GaAg2SbS4 (space group #31), Mössbauer signal from 121Sb nuclei by DFT-r2SCAN -> Sb isomer shift δ (vs. InSb) -5.70 mm/s, Mössbauer quadrupole coupling of antimony 7.56 mm/s, electric field gradient (EFG) Vzz at antimony nuclei -17.3 ×10²¹ V/m², EFG asymmetry (Sb) 0.15
FeTi5Sb3 (space group #193), Mössbauer signal from 121Sb nuclei by DFT-r2SCAN -> Sb isomer shift δ (vs. InSb) 1.95 mm/s, Mössbauer quadrupole coupling of antimony 3.29 mm/s, electric field gradient (EFG) Vzz at antimony nuclei -7.51 ×10²¹ V/m², EFG asymmetry (Sb) 0.44
senarmontite (antimony trioxide), Mössbauer signal from 121Sb nuclei by r2SCAN+rVV10 -> Sb isomer shift δ (vs. InSb) -3.28 mm/s, Mössbauer quadrupole coupling of antimony 16.99 mm/s, electric field gradient (EFG) Vzz at antimony nuclei -38.8 ×10²¹ V/m², EFG asymmetry (Sb) 0.00
La5Sb3 (space group P63/mcm), 121Sb Mössbauer spectrum by r2SCAN+rVV10 -> Sb isomer shift δ (vs. InSb) 1.27 mm/s, Mössbauer quadrupole coupling of antimony -2.35 mm/s, electric field gradient (EFG) Vzz at antimony nuclei 5.36 ×10²¹ V/m², EFG asymmetry (Sb) 0.73
ordered Rb0.5Na0.5ZnSb (space group #164), Mössbauer signal from 121Sb nuclei by r2SCAN+rVV10 -> Sb isomer shift δ (vs. InSb) 1.34 mm/s, Mössbauer quadrupole coupling of antimony 5.05 mm/s, electric field gradient (EFG) Vzz at antimony nuclei -11.5 ×10²¹ V/m², EFG asymmetry (Sb) 0.00
ZnRb4Sb2 (space group #166), Mössbauer signal from 121Sb nuclei by r2SCAN+rVV10 -> Sb isomer shift δ (vs. InSb) 0.73 mm/s, Mössbauer quadrupole coupling of antimony -4.68 mm/s, electric field gradient (EFG) Vzz at antimony nuclei 10.7 ×10²¹ V/m², EFG asymmetry (Sb) 0.00
MnHfSb2 (space group #164), Mössbauer signal from 121Sb nuclei by DFT-r2SCAN -> Sb isomer shift δ (vs. InSb) 1.18 mm/s, Mössbauer quadrupole coupling of antimony -1.19 mm/s, electric field gradient (EFG) Vzz at antimony nuclei 2.71 ×10²¹ V/m², EFG asymmetry (Sb) 0.00
ZnSb2O6 (zinc antimonate) (space group #136), Mössbauer signal from 121Sb nuclei by DFT-r2SCAN -> Sb isomer shift δ (vs. InSb) 8.29 mm/s, Mössbauer quadrupole coupling of antimony 1.88 mm/s, electric field gradient (EFG) Vzz at antimony nuclei -4.28 ×10²¹ V/m², EFG asymmetry (Sb) 0.14
Ra2TlSbO6 (space group #225), Mössbauer signal from 121Sb nuclei by DFT-r2SCAN -> Sb isomer shift δ (vs. InSb) 7.67 mm/s, Mössbauer quadrupole coupling of antimony 0.00 mm/s
AuHf5Sb3 (space group #193), Mössbauer signal from 121Sb nuclei by DFT-r2SCAN -> Sb isomer shift δ (vs. InSb) 2.08 mm/s, Mössbauer quadrupole coupling of antimony 0.98 mm/s, electric field gradient (EFG) Vzz at antimony nuclei -2.24 ×10²¹ V/m², EFG asymmetry (Sb) 0.18
ZnNb4C2Sb (space group #187), Mössbauer signal from 121Sb nuclei by DFT-r2SCAN -> Sb isomer shift δ (vs. InSb) 0.86 mm/s, Mössbauer quadrupole coupling of antimony 6.18 mm/s, electric field gradient (EFG) Vzz at antimony nuclei -14.1 ×10²¹ V/m², EFG asymmetry (Sb) 0.00
BaSb (space group #61), Mössbauer signal from 121Sb nuclei by r2SCAN+rVV10 -> Sb isomer shift δ (vs. InSb) 0.32 mm/s, Mössbauer quadrupole coupling of antimony -18.47 mm/s, electric field gradient (EFG) Vzz at antimony nuclei 42.1 ×10²¹ V/m², EFG asymmetry (Sb) 0.08
Al2Y5Sb2 (space group #64), Mössbauer signal from 121Sb nuclei by r2SCAN+rVV10 -> Sb isomer shift δ (vs. InSb) 1.50 mm/s, Mössbauer quadrupole coupling of antimony -0.72 mm/s, electric field gradient (EFG) Vzz at antimony nuclei 1.65 ×10²¹ V/m², EFG asymmetry (Sb) 0.29
Cm2Sb (space group #139), Mössbauer signal from 121Sb nuclei by r2SCAN+rVV10 -> Sb isomer shift δ (vs. InSb) 1.74 mm/s, Mössbauer quadrupole coupling of antimony 0.21 mm/s, electric field gradient (EFG) Vzz at antimony nuclei -0.49 ×10²¹ V/m², EFG asymmetry (Sb) 0.00
Nb5Ru6Sb (space group Immm), 121Sb Mössbauer spectrum by DFT-r2SCAN -> Sb isomer shift δ (vs. InSb) 3.43 mm/s, Mössbauer quadrupole coupling of antimony 2.08 mm/s, electric field gradient (EFG) Vzz at antimony nuclei -4.75 ×10²¹ V/m², EFG asymmetry (Sb) 0.04
Sn3Y8SbTe4 (space group #166), Mössbauer signal from 121Sb nuclei by r2SCAN+rVV10 -> Sb isomer shift δ (vs. InSb) 1.60 mm/s, Mössbauer quadrupole coupling of antimony -0.94 mm/s, electric field gradient (EFG) Vzz at antimony nuclei 2.16 ×10²¹ V/m², EFG asymmetry (Sb) 0.00
KZnSbS3 (space group P21/m), 121Sb Mössbauer spectrum by r2SCAN+rVV10 -> Sb isomer shift δ (vs. InSb) -6.68 mm/s, Mössbauer quadrupole coupling of antimony 10.06 mm/s, electric field gradient (EFG) Vzz at antimony nuclei -22.9 ×10²¹ V/m², EFG asymmetry (Sb) 0.08
KSbF6 (potassium hexafluoroantimonate) (space group #132), Mössbauer signal from 121Sb nuclei by DFT-r2SCAN -> Sb isomer shift δ (vs. InSb) 10.13 mm/s, Mössbauer quadrupole coupling of antimony 0.49 mm/s, electric field gradient (EFG) Vzz at antimony nuclei -1.12 ×10²¹ V/m², EFG asymmetry (Sb) 0.34
HfTl3Sb3Se8 (space group #166), Mössbauer signal from 121Sb nuclei by r2SCAN+rVV10 -> Sb isomer shift δ (vs. InSb) -7.72 mm/s, Mössbauer quadrupole coupling of antimony -1.18 mm/s, electric field gradient (EFG) Vzz at antimony nuclei 2.68 ×10²¹ V/m², EFG asymmetry (Sb) 0.69
InPt2SrSb (space group #11), Mössbauer signal from 121Sb nuclei by DFT-r2SCAN -> Sb isomer shift δ (vs. InSb) 1.38 mm/s, Mössbauer quadrupole coupling of antimony -1.99 mm/s, electric field gradient (EFG) Vzz at antimony nuclei 4.54 ×10²¹ V/m², EFG asymmetry (Sb) 0.19
Y5Si2Sb2 (space group #64), Mössbauer signal from 121Sb nuclei by r2SCAN+rVV10 -> Sb isomer shift δ (vs. InSb) 1.48 mm/s, Mössbauer quadrupole coupling of antimony 1.37 mm/s, electric field gradient (EFG) Vzz at antimony nuclei -3.12 ×10²¹ V/m², EFG asymmetry (Sb) 0.85
Ba2In2Sb2P (space group P-1), 121Sb Mössbauer spectrum by r2SCAN+rVV10 -> Sb isomer shift δ (vs. InSb) -0.96 mm/s, Mössbauer quadrupole coupling of antimony 14.16 mm/s, electric field gradient (EFG) Vzz at antimony nuclei -32.3 ×10²¹ V/m², EFG asymmetry (Sb) 0.65
InSbS3 (space group #12), Mössbauer signal from 121Sb nuclei by r2SCAN+rVV10 -> Sb isomer shift δ (vs. InSb) -6.77 mm/s, Mössbauer quadrupole coupling of antimony 5.23 mm/s, electric field gradient (EFG) Vzz at antimony nuclei -11.9 ×10²¹ V/m², EFG asymmetry (Sb) 0.06
hexagonal GST (space group #164), Mössbauer signal from 121Sb nuclei by r2SCAN+rVV10 -> Sb isomer shift δ (vs. InSb) -6.00 mm/s, Mössbauer quadrupole coupling of antimony -0.25 mm/s, electric field gradient (EFG) Vzz at antimony nuclei 0.58 ×10²¹ V/m², EFG asymmetry (Sb) 0.00
InRb2SbI6 (space group #146), Mössbauer signal from 121Sb nuclei by r2SCAN+rVV10 -> Sb isomer shift δ (vs. InSb) -7.87 mm/s, Mössbauer quadrupole coupling of antimony 0.08 mm/s, electric field gradient (EFG) Vzz at antimony nuclei -0.172 ×10²¹ V/m², EFG asymmetry (Sb) 0.00
Au2Ba3Sb2 (space group #12), Mössbauer signal from 121Sb nuclei by r2SCAN+rVV10 -> Sb isomer shift δ (vs. InSb) 0.13 mm/s, Mössbauer quadrupole coupling of antimony -14.56 mm/s, electric field gradient (EFG) Vzz at antimony nuclei 33.2 ×10²¹ V/m², EFG asymmetry (Sb) 0.57
K3SbTe3 (space group #198), Mössbauer signal from 121Sb nuclei by r2SCAN+rVV10 -> Sb isomer shift δ (vs. InSb) -3.25 mm/s, Mössbauer quadrupole coupling of antimony 8.27 mm/s, electric field gradient (EFG) Vzz at antimony nuclei -18.9 ×10²¹ V/m², EFG asymmetry (Sb) 0.00
BiNa4Sb3Te8 (space group #166), Mössbauer signal from 121Sb nuclei by r2SCAN+rVV10 -> Sb isomer shift δ (vs. InSb) -7.22 mm/s, Mössbauer quadrupole coupling of antimony -0.62 mm/s, electric field gradient (EFG) Vzz at antimony nuclei 1.42 ×10²¹ V/m², EFG asymmetry (Sb) 0.26
Ba4TiSb4 (space group P42/nmc), 121Sb Mössbauer spectrum by r2SCAN+rVV10 -> Sb isomer shift δ (vs. InSb) 1.03 mm/s, Mössbauer quadrupole coupling of antimony 2.27 mm/s, electric field gradient (EFG) Vzz at antimony nuclei -5.19 ×10²¹ V/m², EFG asymmetry (Sb) 0.83
Sc5GeSb2 (space group #62), Mössbauer signal from 121Sb nuclei by DFT-r2SCAN -> Sb isomer shift δ (vs. InSb) 1.79 mm/s, Mössbauer quadrupole coupling of antimony 1.97 mm/s, electric field gradient (EFG) Vzz at antimony nuclei -4.48 ×10²¹ V/m², EFG asymmetry (Sb) 0.91
K4SbBr (space group #15), Mössbauer signal from 121Sb nuclei by r2SCAN+rVV10 -> Sb isomer shift δ (vs. InSb) 0.83 mm/s, Mössbauer quadrupole coupling of antimony -2.83 mm/s, electric field gradient (EFG) Vzz at antimony nuclei 6.45 ×10²¹ V/m², EFG asymmetry (Sb) 0.25
SbO2H5F6 (space group #2), Mössbauer signal from 121Sb nuclei by r2SCAN+rVV10 -> Sb isomer shift δ (vs. InSb) 10.05 mm/s, Mössbauer quadrupole coupling of antimony -0.90 mm/s, electric field gradient (EFG) Vzz at antimony nuclei 2.06 ×10²¹ V/m², EFG asymmetry (Sb) 0.55